Calculated properties

We ran r2SCAN with HSE06 band edges on the O vacancy in BaMoO3(SeO3) (space group P21/c, no. 14) (at (0.11, 0.61, 0.0) on a 4e lattice site) (remark: further charges may be stable; From another starting structure this defect rearranged the whole cell, so a lower form exists, its energies are upper limits, and its levels may be wrong) and found that its transition level above valence band (+2/+1) is 1.84 eV, its transition level below conduction band (+2/+1) is 2.58 eV, its transition level above valence band (+1/0) is 2.45 eV and its transition level below conduction band (+1/0) is 1.97 eV.

When the RbVP2S7 (001) surface (space group C2, no. 5) (terminated by a half-occupied layer of Rb over S) is calculated with r2SCAN+rVV10, the moment within spheres of topmost atoms (V) is 1.69 μB.

We ran r2SCAN with HSE06 band edges on a C substitutional on N in Zn2SnSiN4 (space group Pmn21, no. 31) (4b lattice site, (x, y, z) = (0.22, 0.82, 0.89), host decomposition phases as chemical reservoirs) and found that its formation energy with Fermi level in mid gap is 3.48 eV.

We ran r2SCAN+rVV10 on the KPb2Br5 (112) surface (space group I4/mcm, no. 140) (terminated by a half-occupied layer of Br over Br) and found that its filled surface states above valence top is 0.15 eV and its tensile surface stress averaged over directions is 0.2 N/m.

When the (041) surface of Tm2ReB6 (space group Pbam) (ending in B over 2 B) is calculated with r2SCAN, the tensile surface stress averaged over directions is 2.6 N/m.

When the Al vacancy neighboring a N substitutional on O in α-Al2O3 is calculated with HSE06 (remark: N_O–v_Al(+1) can rearrange into a lower defect; N_O–v_Al can rearrange into a lower defect; v_Al can rearrange into a lower defect), the binding energy (positive if they attract) (N_O(+1) + v_Al(0) → N_O–v_Al(+1)) is 4.72 eV.

We ran HSE06 on the Te self-interstitial in Cd3BeTe4 (space group I-42m, no. 121) and found that its transition level above valence band (+1/0) is 0.31 eV and its transition level below conduction band (+1/0) is 1.76 eV.

When the AuAlSe2 (211) surface (space group P42/m, no. 84) (terminated by Al over Se, from the bulk band edges) is calculated with r2SCAN+rVV10, the electron affinity is 3.43 eV.

We ran r2SCAN with HSE06 band edges on a Cr substitutional on Dy in cubic Dy2O3 (Wyckoff position 8a (0, 0, 0)) and found that its unpaired electrons outside 4f shells (charge +3) is 0.00, its unpaired electrons outside 4f shells (charge +2) is 1, its unpaired electrons outside 4f shells (charge +1) is 2, its unpaired electrons outside 4f shells (charge 0) is 3, its unpaired electrons outside 4f shells (charge -1) is 4 and its unpaired electrons outside 4f shells (charge -2) is 5.

We ran r2SCAN+rVV10 on the Tb6FeBi2 (10-10) surface (space group P-62m, no. 189) (terminated by Tb over Bi and Tb) and found that its tensile surface stress averaged over directions is 0.0 N/m.

We ran HSE06 on Y on the Sr site in SrY2O4 (space group Cmcm, no. 63) and found that its transition level above valence band (+1/0) is 4.67 eV and its transition level below conduction band (+1/0) is 0.03 eV.

When interstitial Na diffusion in YF3 (orthorhombic, q = +1) is calculated with CCSD(T) embedded in RPA+ (remark: this method missed its lab check), the migration barrier (along [0 1 0]) is 1.25 eV.

We ran r2SCAN with HSE06 band edges on a Mo substitutional on Si in zircon-type HfSiO4 and found that its zero phonon line (hole capture at charge 0) is 3.77 eV, its relaxation energy (hole capture at charge 0) is 1.05 eV, its mean phonon energy (hole capture at charge 0) is 84 meV, its lower bound on the Huang Rhys factor (hole capture at charge 0) is 12.4, its classical barrier to nonradiative capture (hole capture at charge 0) is 1.77 eV and its emission peak if radiative (hole capture at charge 0) is 2.72 eV.

We ran r2SCAN with HSE06 band edges on B on the As site in α-quartz-type BAsO4 (remark: further charges may be stable) and found that its unpaired electrons (charge 0) is 2, its unpaired electrons (charge -1) is 1 and its unpaired electrons (charge -2) is 0.00.

When the Sc self-interstitial in KSc2F7 (space group Cmmm, no. 65) is calculated with r2SCAN with HSE06 band edges (remark: further charges may be stable), the emission width at 300 K (hole capture at charge +2) is 0.77 eV.

When an Y substitutional on Hf neighboring a Ca substitutional on Hf in monoclinic HfO2 (space group P21/c, no. 14) is calculated with r2SCAN, the binding energy (positive if they attract) (Ca_Hf(-2) + Y_Hf(-1) → Ca_Hf–Y_Hf(-3)) is -0.38 eV.

When the Co2Ga3 (01-11) surface (space group P-3m1, no. 164) (terminated by Ga over Co) is calculated with r2SCAN, the work function is 4.45 eV.

When Mg on Zn's site next to interstitial Li in wurtzite ZnO (space group P63mc) is calculated with HSE06 (remark: shallow levels aren't counted), the only stable charge is 1 e.

When the random-alloy phase of Rh0.5Al3.5C3 (space group R-3m, no. 166) is calculated with r2SCAN (remark: Its Rh was calculated without spin, though such an ion may have a moment. In our three tests the state with spin was the lower, so these values may be a wrong state's), the mean nearest neighbour distances (Al–C) is 2.06 Å and the mean nearest neighbour distances (Rh–C) is 2.20 Å.

When the random-alloy phase of Mo0.778Ta0.222Si2 (space group P6222, no. 180) is calculated with r2SCAN (remark: Its Ta was calculated without spin, though such an ion may have a moment. In our three tests the state with spin was the lower, so these values may be a wrong state's), the mean nearest neighbour distances (Ta–Si) is 2.64 Å and the mean nearest neighbour distances (Mo–Si) is 2.63 Å.

We ran r2SCAN+rVV10 on the (100) surface of BiSbO3 (space group Pnnm) (ending in Bi over Sb, from the bulk band edges) and found that its electron affinity is 1.87 eV.

When the C14H28Cu2O20 (010) surface (space group P-1, no. 2) (terminated by H (out of HO) over H, H (out of H2O), HO (out of H2O), O (out of HO) and H, from the bulk band edges) is calculated with r2SCAN+rVV10, the ionization energy is 5.49 eV.

When Si at infinite dilution in ErP (space group Fm-3m, no. 225) is calculated with r2SCAN (remark: it replaces P; with a chemical potential of -3.74 eV for the replaced atom), the heat of solution from its element is -0.75 eV.

We ran r2SCAN on the (110) surface of AlN (space group Fm-3m) (ending in half a plane of AlN over AlN) and found that its filled surface states above valence top is 0.10 eV, its empty surface states below conduction bottom is 2.39 eV and its tensile surface stress averaged over directions is 1.4 N/m.